DFT results

Compound, System, Theory, Remark, Isotropic ¹¹⁹Sn hyperfine coupling constant A_iso [MHz], A_dip(¹¹⁹Sn) (A∥ = A_iso + 2A_dip) [MHz]
cassiterite (SnO2), "complex formed by tin-site tantalum and tin-site aluminum, charge +1, spin 1/2, about Cs symmetry, nucleus: Sn with 6 O at 2.01 to 2.21 Å, 2.21 Å from the atom with the most spin", DD-PBE0 on HSE06 geometries, the isotropic part lacks core polarization, 94.1, 4.69